Compound & Space group & System & Theory & Fe–F nearest-neighbour bond length for charge +2 [angstrom] & off-center distance of the Fe dopant, charge state +2 [angstrom] & Fe–F nearest-neighbour bond length for charge +1 [angstrom] & off-center distance of the Fe dopant, charge state +1 [angstrom] & Fe–F nearest-neighbour bond length for charge 0 [angstrom] & off-center distance of the Fe dopant, charge state 0 [angstrom] \\
\hline
alpha-AlF3 & R-3c & Fe on Al's site & HSE & 1.74 & 0.00 & 1.74 & 0.00 & 1.91 & 0.00 \\